r²SCAN+rVV10 gives (1,3-cyclohexadiene)(p-cymene)ruthenium adsorbed on a full inhibitor layer of bis(dimethylamino)dimethylsilane (bound by SiMe2(NMe2)2 + H* → SiC4H12N* + C2H7N; 2.1 per nm²) on amorphous SiO2 with 4.1 OH/nm² (in-plane cell area 1.45 nm²) (remark: not checked against measurements; one patch of a glass that a learned potential made; the slab has a lower form) an adsorption energy of the intact molecule, negative when bound of -0.83 eV.
DFT-LDA predicts that Te-alloyed anatase TiO2 with 4 Te on the Ti sublattice per 8 formula units (space group P1, single quasi-random configuration, relaxed stress-free cell, referred to ideal anatase axes with a ≤ b) (remark: not checked against measurements; the anatase cell is partly reconstructed; functionals give different forms of the anatase cell; includes local shifts around the defects) has an average polar displacement of Ti along a of 0.322 Å, a b component of the average Ti polar displacement of 0.112 Å and a mean polar off-centring of titanium along the c axis of 0.229 Å.
r²SCAN on r²SCAN+rVV10 geometries gives an Al atom (bonded to O and 2 C) of gaseous isopropoxodimethylaluminium (AlMe2(OiPr)) (free molecule) an Al Bader charge (ground state) of 2.29 e and a q_Bader(Al) with the core hole (hole charge included) of 2.41 e.
HSE06 hybrid DFT gives the As_Hf defect in monoclinic hafnium oxide (charge -2, spin 1/2, about C1 symmetry, nucleus: O with 3 Hf at 2.05 to 2.14 Å, 2.37 Å from the atom with the most spin) (remark: this charge is never the stable one) an isotropic part of the ¹⁷O hyperfine tensor of -26.2 MHz, a ¹⁷O anisotropic hfi parameter (A∥ − a)/2 of -5.25 MHz, a ¹⁷O CQ of 0.86 MHz, an EFG asymmetry parameter η of 0.79, a N↑ − N↓ in the atom's Voronoi cell of 0.045 electrons and an atomic s spin population ρs (PAW sphere) of 0.003 electrons.
r²SCAN+rVV10 gives the Al(100) surface carrying 3.1 adsorbed fluorine atoms per nm², with no termination before adsorption (1.27 nm² slab cell) (remark: a rebuilt layer, which a real surface needn't reach; from a provisional projection) a pre-modification mean ICOHP of the Al-Al back bonds that survive, at surface Al that becomes bonded to 1 added F of -1.99 eV and a mean ICOHP of the intact Al–Al back bonds after modification, for surface Al bonded to 1 added F of -2.10 eV.
DFT-LDA predicts that B1-phase Al0.75Sc0.25N with In occupying 12.5% of cation sites (cell and ions relaxed to zero stress, single Al30Sc12In6N48 SQS cell) (remark: the same calculation in r2SCAN+rVV10 missed its lab check) has an energy relative to the wurtzite phase of 147.8 meV per formula unit.
PBEsol on HSE06 geometries predicts that Ga_Zn-Vac_In in IGZO (P2/m) (Ga and Zn ordered in rows, charge -1, spin 1/2, on the In site with 6 O at a mean 2.19 Å, about Cs symmetry, nucleus: In with 6 O at 2.11 to 2.29 Å, 3.97 Å from the atom with the most spin, mean of 2 alike) (remark: the isotropic part lacks core polarization) has an A_iso(¹¹⁵In) of -13.8 MHz and an axial hyperfine parameter b for indium-115 (with A∥ = a + 2b) of 0.17 MHz.
LDA on r²SCAN geometries gives the γ-line for a rigid shift of 1/2[1-11] on the (110) plane of cobalt aluminide (Pm-3m) (ε⊥ = −3% (tension positive), energies as enthalpies at the resulting constant normal stress) (remark: not checked against measurements) an unstable SFE with both in-plane and out-of-plane relaxation of 1587 mJ/m².
CCSD(T)//ωB97X-D3(BJ) gives gaseous BMe(NH2) (name: amido(methyl)boron) (remark: not checked against measurements; more diffuse functions might bind the anion more) an adiabatic electron affinity of 0.12 eV and an anion vertical detachment energy of 0.28 eV.
HSE06 hybrid DFT gives O_P-Vac_Ga in zinc-blende gallium phosphide (F-43m) (lowest-energy configuration for each charge state) (remark: not checked against measurements) a charge-state -2 relaxation volume, Fermi level pinned to the valence band edge of -24.5 Å³, a trace of the relaxation volume tensor for q = -2, EF at the CBM of -18.2 Å³, a dΔE_f/dε for (001) in-plane biaxial strain (positive in tension), q = -2, εF = 0 at the VBM of 153 meV/%, a dE_f/dε for uniaxial stress ∥ [110] (ε > 0 in tension, q = -2, EF = E_VBM, min. over orientations) of 48 meV/% and a max. dE_f/dε over orientations (uniaxial stress ∥ [110], tensile ε > 0, q = -2, EF = E_VBM) of 102 meV/%.
r²SCAN with HSE06 band edges gives C on Zr's site in ZrO2 (P42/nmc) (in the growth that favours it most, with chemical potentials relative to the elements of -1.89 eV for C and -8.96 eV for Zr) (remark: an unsure finite-size correction; not checked against measurements) a formation energy E_f of the defect with charge -4 for a Fermi level at the top of the valence band of 20.22 eV.
binary-encounter-Bethe (BEB) theory on Hartree-Fock orbitals with an ωB97M-V threshold gives gaseous GaMe(SiMe3) (name: methyl(trimethylsilyl)gallium) (remark: not checked against measurements) a total cross section for ionization by electron impact at 50 eV of 18.1 Å², a total cross section for ionization by electron impact at 70 eV of 18.8 Å², a total cross section for ionization by electron impact at 100 eV of 17.9 Å², a total cross section for ionization by electron impact at 200 eV of 14.0 Å², a total cross section for ionization by electron impact at 500 eV of 8.19 Å² and a total cross section for ionization by electron impact at 1000 eV of 5.01 Å².
r²SCAN+rVV10 predicts that a free-standing (100) film of 3 cation layers cut from rutile (P42/mnm) SnO2 (bare) (remark: not checked against measurements) has an effective coordination number in cation layer 1 from the surface, averaged over both faces of 4.9 and an effective coordination number in cation layer 2 from the surface, averaged over both faces of 6.0.
rev-vdW-DF2 gives the reaction Al(CH3CH(CH2)CH3)2* + CuI* → Al(CH3CH(CH2)CH3)2I* + Cu* on Al-terminated θ-CuAl2(001) (remark: this method puts whole depositions too far uphill; the surface itself rearranges) a reaction energy relative to isolated adsorbed species, without coadsorbate interactions of 0.04 eV.
transition-state theory on optB88-vdW//r²SCAN+rVV10 gives the reaction Hf(OiPr)4 → Hf(OiPr)3* + OiPr* (Hf(OiPr)4 = tetraisopropoxohafnium) on clean (111) surface of copper (1.48 nm² surface unit cell, gas-phase pressure of 10 Pa) (remark: r2SCAN+rVV10 missed its lab check on sticking probabilities) a log10(k/s⁻¹) from the adsorbed state at 250 °C of 6.2.
HSE06 on r²SCAN geometries predicts that an O vacancy holding one H (charge 0; as H on metal; the missing O was bonded to 1 In, 1 Ga and 1 Zn; nearest metals In at 2.0 Å, Zn at 2.1 Å, Ga at 2.5 Å, Ga at 3.2 Å and Zn at 3.5 Å) in a-InGaZnO (In:Ga:Zn = 1:2:1) (remark: not checked against measurements; a learned potential made the glass; this form is never the stable one in HSE06) has an overall ESR hyperfine broadening from In, Ga and H nuclei (standard deviation σ) of 150.1 mT, a square root of the second central moment of the full EPR spectrum due to In, Ga and H hyperfine interactions without the nucleus contributing most of 53.4 mT and a spin participation ratio (as a fraction of a cell of about 170 atoms) of 0.042.